r²SCAN+rVV10 predicts that Sr and Sn co-doped wurtzite GaN (4.17% and 4.17% of cation sites, respectively) (zero external stress, random alloy modelled by one Ga44Sr2Sn2N48 SQS) has an effective number of nearest neighbors of Ga of 4.0, an average bond length of Ga of 1.951 Å, an effective number of nearest neighbors of Sr of 4.0, an average bond length of Sr of 2.360 Å, an effective number of nearest neighbors of Sn of 4.0 and an average bond length of Sn of 2.052 Å. r²SCAN+rVV10//rev-vdW-DF2 predicts that the reaction N(CH3)2* → CH3NCH2* + H* on Si-terminated C54-TiSi2(111) (remark: not checked against measurements) has a reaction energy at infinite separation of the adsorbed species of 0.12 eV. r²SCAN+rVV10 predicts that Ir_3/β-Si3N4(0001) (bare surface) (lowest-energy flat-lying configuration) (remark: the surface is metastable, as it has a lower form) has a d_min(Ir-Ir) in the cluster of 2.41 Å, a distance to the nearest surface N atom of 1.93 Å, a cluster charge by Bader (QTAIM) partitioning of -0.59 e, a net spin magnetization of the cluster by Hirshfeld partitioning of 0.8 μB and an energy to detach the cluster from the support with its shape held frozen (positive if bound) of 12.48 eV. r²SCAN+rVV10 predicts that the etch step (*Ge)GeF3 + HCl(g) → *GeH + GeClF3(g) (HCl breaking the last Ge-Ge back bond; once the site has reacted with 2 HF) on Ge(100)-(2×1), with one H on each dimer atom (1.28 nm² cell) (remark: may include the relief of strain in an etched pit; other bonds change too) has a change in outward dipole moment per cell after the reaction step and removal of any gaseous product, relative to the surface before the step of 0.44 e Å. r2SCAN gives a Ga atom (bonded to 4 O; 3.25 Å from the defect) at an O vacancy (charge +2; the missing O was bonded to 3 Ga and 1 Zn; nearest metals Ga at 2.1 Å, Ga at 2.3 Å, Ga at 2.8 Å, Zn at 2.9 Å and Ga at 3.1 Å) in a-Ga-Zn-O (cation ratio Ga:Zn = 5:1) (remark: not checked against measurements; a learned potential made the glass; includes a lasting rearrangement of the glass; without the cell's charged background, about 0.2 eV higher per unit of positive charge; with the core hole its sign may differ) a Ga 1s binding energy shift without final-state effects, relative to the Ga average in the defect-free film of 0.27 eV and a change in the atom's initial-state Ga 1s binding energy on introducing the defect of 0.56 eV. r²SCAN ΔSCF on r²SCAN+rVV10 geometries gives a C atom (bonded to H, C and N, and to Rh of the surface; one of 2 alike) of intact adsorbed pyrrole on clean Rh(111) surface (adsorption density 1.01 nm⁻²) (remark: its lab check passed, but had no case like this) a C 1s core-level binding energy relative to E_F (calibrated against one experimental peak) of 285.30 eV. rev-vdW-DF2 predicts that the reaction Ru(acac)(CO)* → Ru(CO)* + acac* on Ru(10-15) (acac: acetylacetonate) (remark: this method puts whole depositions too far uphill) has a reaction energy at infinite separation of the adsorbed species of -0.15 eV. HSE06 gives an O atom (bonded to 3 Al at 1.75 to 1.99 Å; 1.8 Å into the amorphous Al2O3 from the interface) in a stack of a-HfO2/a-Al2O3 stack (remark: one small model of the interface) an IAO-derived net atomic charge q(O) in the ground state of -0.91 e. r²SCAN + T-matrix and Boltzmann transport gives In on Si's site in 4H-SiC [P63mc] (4H polytype, hexagonal (h) Si site, charge -1, no free-carrier scattering, 1e20 defects/cm³) (remark: this method missed its lab check on dopants that give free carriers) an average phonon-defect relaxation rate 1/τ at 2 THz, mass mismatch only of 0.87 ns⁻¹, an average phonon-defect relaxation rate 1/τ at 3 THz, mass mismatch only of 6.6 ns⁻¹, an average phonon-defect relaxation rate 1/τ at 4 THz, mass mismatch only of 45 ns⁻¹, an average phonon-defect relaxation rate 1/τ at 6 THz, mass mismatch only of 350 ns⁻¹, an average phonon-defect relaxation rate 1/τ at 8 THz, mass mismatch only of 81 ns⁻¹ and an average phonon-defect relaxation rate 1/τ at 12 THz, mass mismatch only of 64 ns⁻¹. ωB97M-V//PBE0-D3(BJ) gives the gas-phase reaction AlH2(hmds) → AlH + SiMe3(NHSiMe3) (hmds: bis(trimethylsilyl)amido) (remark: not checked against measurements) a ΔH^‡(298 K), single step of 297.5 kJ/mol, a Gibbs activation energy of the one-step reaction at 298 K and 1 bar of 296 kJ/mol, a Gibbs activation energy of the one-step reaction at 500 K and 1 bar of 295 kJ/mol and a Gibbs activation energy of the one-step reaction at 700 K and 1 bar of 295 kJ/mol. transition-state theory on rev-vdW-DF2//r²SCAN+rVV10 gives the reaction O-H* + MoO2Cl2 → O-MoO2Cl* + HCl at a full inhibitor layer of butylphosphonic acid (bound by BuPO3H2 + OH* → PC4H10O3* + H2O; 3.4 per nm²) on OH-terminated amorphous SiO2 (4.1 OH nm⁻²) (A = 1.45 nm², P = 10 Pa) (remark: not checked against measurements; an unconfirmed saddle; one patch of a glass that a learned potential made; the slab has a lower form; with estimated vibrations) a log10(k/s⁻¹) from the adsorbed state at 400 °C of -2.6. harmonic transition-state theory on optB88-vdW//rev-vdW-DF2 gives the reaction SiF2CH3* → CH3* + SiF2* on Si-terminated PtSi(011) (axes b < a < c) (remark: the same calculation in rev-vdW-DF2 missed its lab check on barriers) a log₁₀ of the forward rate constant k_f (s⁻¹) at 200 °C of -2.0, a log₁₀ of the forward rate constant k_f (s⁻¹) at 300 °C of 0.5, a log₁₀ of the forward rate constant k_f (s⁻¹) at 400 °C of 2.2 and a base-10 logarithm of the per-site reverse rate constant in s⁻¹ at 300 °C and unit coverages of -1.3. spin-polarized r²SCAN+rVV10 on geometries relaxed without spin gives a zero-bias junction of FE Hf0.5Zr0.5O2(001) (Pca2_1) with O-terminated RuO2(100) on both sides (8 cation planes thick, ordered alloy, rutile RuO2 strained to fit the film, abrupt single-domain model, polarization counted from cubic fluorite, polarized from bottom to top, with one O vacancy in the outermost layer at the bottom interface, one per 79 Å², neutral cell) (remark: not checked against measurements; an energy is sensitive to spin; the film became distorted at an interface) an uncorrected E_form per vacancy with μ set by O2 at 0 K of 2.11 eV. rev-vdW-DF2 predicts that an antiparallel bilayer of HfS2 on H-MoTe2 in AbA BaC stacking (sites lettered from the bottom, anions in capitals, strained to a common lattice) (remark: not checked against measurements; rough, as the gap is nearly or fully closed) has an E_VBM − E_vac (top side) of -5.432 eV and a CBM vs. vacuum (top surface) of -5.421 eV. r²SCAN+rVV10 gives ZnCl2 adsorbed on hydroxylated β-Ga2O3(010) with 5.8 terminal OH and 5.8 bridging OH per nm² (intact molecule, surface coverage 0.73 nm^-2) (remark: not checked against measurements; partly dissociated, with a bond stretched by over 18%) an adsorption energy, defined as E(adsorbate/surface) − E(surface) − E(free adsorbate) of -2.02 eV. PBEsol predicts that disorder due to antisite defects in NbAl3 [I4/mmm, No. 139] (D0₂₂-type, Bragg-Williams order parameter 0.50, ordered: 1, random: 0) (remark: a cell changed shape, which a film might not allow) has a g(E_F), electronic density of states per atom at the Fermi level of 0.46 states/(eV atom) and an excess energy per atom over the defect-free crystal of 0.239 eV per atom. ωB97M-V//ωB97X-D3(BJ) predicts that the gas-phase dissociative ionization e⁻ + GeMe3(StBu) → GeMe2(StBu)⁺ + CH3 + 2 e⁻ (remark: not checked against measurements) has a thermochemical threshold at 0 K of 9.29 eV. r2SCAN predicts that an interstitial Rh atom (Rh_i) in m-HfO2 (in the q = -1 charge state) has an O Bader charge (one atom, 2.0 Å from the defect center) of -1.21 e, an O Bader charge (one atom, 2.1 Å from the defect center) of -1.31 e, an O Bader charge (one atom, 2.2 Å from the defect center) of -1.27 e, an O Bader charge (one atom, 2.5 Å from the defect center) of -1.34 e, a q_Bader(Hf) averaged over 2 atoms 2.6 Å from the defect center of 2.52 e and a q_Bader(Hf) averaged over 2 atoms 2.7 Å from the defect center of 2.54 e. rev-vdW-DF2 gives solid Zn2(C5H11N2)4 (C5H11N2 has SMILES C=C(C)[N-]N(C)C) (molecular crystal, space group P21, 2 formula units per primitive cell) a ρ of 1.326 g/cm^3 and a unit cell dimension along the unique axis of 8.825 Å. HSE06 predicts that O interstitial (O_i) near the interface, o-HfO2(100) on a-SiO2 (host a-SiO2, depth from interface 2: 6.2 Å, bonded neighbors: 2 Si at q = 0, 2 Si at q = -2) (remark: one site in one model; the defect moves or rebonds away from this site; its depth differs with its charge) has a net spin moment of the cell at charge -1 of 1 μB, a distance from the O atom to its nearest bonded neighbor, Si, in the -1 charge state of 1.593 Å, an IAO partial charge on O (charge state -1) of -0.91 e and a max. Hirshfeld spin per atom (O, q = -1) of 0.81 μB. r²SCAN+rVV10 gives the reaction HCl(g) → HCl(surface, split or whole) on initially bare α-Al2O3(0001), after adsorbing 0.7 HCl per nm² (1.37 nm² cell) (remark: not checked against measurements) a ΔE_r averaged over coverage from 0 to this value of -2.25 eV. HSE06 on r²SCAN geometries gives a Zn atom (bonded to 4 O; 3.64 Å from the defect) at interstitial H (charge -1; as H on metal; nearest metals Ga at 1.5 Å, Zn at 2.5 Å, In at 2.5 Å, Ga at 3.0 Å and Zn at 3.4 Å) in amorphous In-Ga-Zn-O (In:Ga:Zn = 1:3:2) (remark: such values missed their lab check; a learned potential made the glass; usually not the lowest form at this charge) a C_Q(⁶⁷Zn) of 21.0 MHz. r2SCAN predicts that the rock-salt phase of AlN containing 18.8 at.% Ca (cation basis) with a compensating N-site vacancy fraction of 6.25% (zero external stress, random alloy modelled by one Al39Ca9N45 SQS) (remark: not checked against measurements) has a lattice parameter a of 4.279 Å. DLPNO-CCSD(T)/CBS//B3LYP-D4 plus ωB97M-V/SMD solvation predicts that the H2O2-induced oxidation in water of the In–P linkage in an In(OH)2(H2O)–PH2 cluster representing InP (alternative path (not the lowest found) via multi-step oxidation, 3 extra explicit waters, 1 M etchant) (remark: this method missed its lab check; the metal has fewer neighbors than in many solids, so may react far more easily than its film; the metal may hold too few waters; ωB97M-V's barriers on metals are below measured ones) has a Δ‡G at 25 °C (greatest increase from the reactants or any preceding local minimum) of 107.0 kJ/mol. rev-vdW-DF2//r²SCAN+rVV10 gives the reaction Cl* + H* → HCl(g) (recombinative desorption) at facing atoms of two dimer rows (Ge-Cl and Ge-H) on Si(001)-(2×1), bare except at the reaction site (lateral cell area of 2.36 nm²) (remark: not checked against measurements; a state with two lone dangling bonds may have a lower, spin-polarized form) a reaction energy with products at infinite separation of 1.30 eV, a surface reaction energy excluding product desorption of 0.92 eV and a desorption energy of the gas-phase product of 0.38 eV. RPBE gives an N dangling bond (backed by two Si) near the interface of Si3N4 on the polar faces of Al0.25Ga0.75N (1.8 Å into the amorphous Si3N4 from interface 2, the N face, (000-1), of Al0.25Ga0.75N against Si3N4, total charge 0, reaction: among the atoms of N• + H2, a step that breaks N-H and N-H and forms N-Si, N-H and Si-H) (remark: one path at one site in one model; a more direct path may be much lower; not checked against measurements) a ΔE_TS vs. DB⁰ + H2(g) of 0.48 eV. PBE0-D3(BJ)//ωB97X-D3(BJ) predicts that the formation of the NF2CF2⁺/F⁻ ion pair in electron collisions with free CF3NF2 molecules (parent molecule: pentafluoromethylamine) (remark: not checked against measurements) has a thermochemical threshold at 0 K of 10.61 eV. r2SCAN predicts that H interstitial in an amorphous In-Zn mixed oxide (In:Zn = 1:5 by moles of metal) (total charge -1, r(In–H) = 1.78 Å, r(H···O) = 2.61 Å to the nearest O) (remark: a learned potential made the glass; this method's wavenumbers just missed their lab check) has a highest hydrogen mode frequency, harmonic of 1551 cm^-1 and a Bader charge of H of -0.41 e. B2GP-PLYP-D3(BJ)//ωB97X-D3(BJ) gives the gas-phase dissociation Sb(SiMe3)3 → Sb(SiMe3)2 + SiMe3 (remark: not checked against measurements) a bond dissociation energy at 0 K of 2.79 eV. LAK on r²SCAN geometries gives a Ga atom (neighbours O at 1.81, 1.84, 1.84 and 1.87 Å; nearest metal Ga at 3.00 Å; 4.94 Å from the defect) at an O vacancy (charge +1; the missing O was bonded to 2 Ga and 1 Zn; nearest metals Ga at 1.8 Å, Zn at 2.5 Å, Ga at 2.7 Å, Zn at 3.6 Å and Ga at 3.7 Å) in amorphous Ga-Zn oxide (Ga:Zn = 1:1) (remark: not checked against measurements; a learned potential made the glass; the isotropic part lacks core polarization; this form is never the stable one in HSE06) a ⁶⁹Ga isotropic hyperfine coupling constant of 59.7 MHz, a smallest-magnitude principal value of the ⁶⁹Ga hyperfine tensor of 55.9 MHz, an intermediate-magnitude ⁶⁹Ga A-tensor principal component of 56.4 MHz and a largest-magnitude principal value of the ⁶⁹Ga hyperfine tensor of 66.7 MHz. transition-state theory on CCSD(T)//PBE0-D3(BJ) predicts that the gas-phase reaction ZrI4 + NH3 → ZrI3(NH2) + HI (remark: not checked against measurements; the barrier from the reactants' complex may be much higher) has a log10 of the pseudo-first-order rate constant in s⁻¹ at 100 Pa of co-reactant and 200 °C of -5.4, a log10 of the pseudo-first-order rate constant in s⁻¹ at 100 Pa of co-reactant and 300 °C of -3.8 and a log10 of the pseudo-first-order rate constant in s⁻¹ at 100 Pa of co-reactant and 400 °C of -2.7. transition-state theory on r²SCAN+rVV10 gives the reaction Ru(tmm)(CO)3 → C7H5O3Ru* + H* (by C-H scission; Ru(tmm)(CO)3 = tricarbonyl(trimethylenemethane)ruthenium) at a full inhibitor layer of trimethoxy(propyl)silane (bound by Si(nPr)(OMe)3 → SiC6H15O3* + ½ H2; 1.8 per nm²) on clean Pt(111) surface (A = 1.67 nm², P = 10 Pa) (remark: not checked against measurements; an unconfirmed saddle; with estimated vibrations) a log10 of the frequency factor for reaction of the adsorbed molecule in s⁻¹ at 250 °C of 11.8 and a log10(k/s⁻¹) from the adsorbed state at 250 °C of -2.6.